Formula & Space group & Theory & Result \\
\hline
YGa2 & Cmcm & LDA & average DOS within approximately ±0.2 eV of the Fermi level 0.457 states/eV per atom \\
Gd$_{3}$NiAg$_{2}$ & #123 & r2SCAN & formation energy per atom -0.24 eV/atom \\